First-principles data

InCo$_2$MnN (P4/mmm, tetragonal), ε = +1.6% along [001], all other strain components zero
functional: DFT-PBEsol
mean distance to the nearest neighbour: 2.079 Å
shortest distance from N to its first shell of neighbours: 1.917 Å
longest distance from N to its first shell of neighbours: 1.930 Å

HgMgS2 (R3m)
functional: PET-OMAD-S (machine-learned potential)
energy of formation: -0.80 eV/atom

NiGeO$_2$ (P1, triclinic), at 2 GPa
functional: DFT-r2SCAN
volume: 11.1 Å³/atom

Co2AuSn4 (R-3m), at 10 GPa
functional: DFT-r2SCAN
volume: 18.0 Å³/atom